Formula  System  Functional  Remark  Binding energy (positive if bound) relative to 2 separate atoms of interstitial H 7.6 Å into the amorphous HfSiO4 (Fermi level at mid-gap of Si) [eV]  Binding energy (positive if bound) relative to 2 separate atoms of interstitial H 7.6 Å into the amorphous HfSiO4 (Fermi level at the CBM of Si) [eV]
V_O–2H complex near the HfSiO4/Si(001) interface  0.4 Å deep in a-HfSiO4 from interface 1 (top (001) surface of Si)  hybrid DFT (HSE06)  one site in one model; the passivant doesn't stay bonded at the defect; not checked against measurements  1.36  0.47